Computed values

formula; case; functional; equilibrium length of the product's new Ge-F bond [angstrom]; equilibrium length of the product's new Ge-H bond [angstrom]
F-terminated Ge(110) (one F per surface Ge atom); "etch step (*Ge)(*GeF)GeF2 + HF(g) → (*GeF)GeF3 + *GeH (HF breaking the Ge-Ge back bond; once the site has reacted with 1 F2), 1.36 nm² cell"; r²SCAN+rVV10; 1.76; 1.54